First-principles data

[Stillinger-Weber (force field)] ordered CdS0.4Se0.2Te0.4 (space group I-4m2), +2.4% strain along [001], no Poisson relaxation: total energy per atom referenced to zero strain = 4.155 meV atom⁻¹, tension-positive uniaxial stress = 1.898 GPa
[GGA-PBEsol] Sn2GeC (space group I212121), +3.6% biaxial strain in the (001) plane: total energy per atom referenced to zero strain = 14.62 meV atom⁻¹, mean in-plane stress σ∥ (positive = tensile) = 2.863 GPa
[r²SCAN] Hg2Zn4Se3Te3 (space group P3m1), shear strain of +6.75% between the [11-20] and [0001] directions: total energy per atom referenced to zero strain = 6.669 meV atom⁻¹, shearing stress = 1.143 GPa
[GGA-PBEsol] ordered Zr0.5Ti0.5Te2, sheet, in-plane strain: -1.5%, biaxial: total energy per atom referenced to zero strain = 4.300 meV atom⁻¹, average in-plane stress (tensile positive) = -0.864 N/m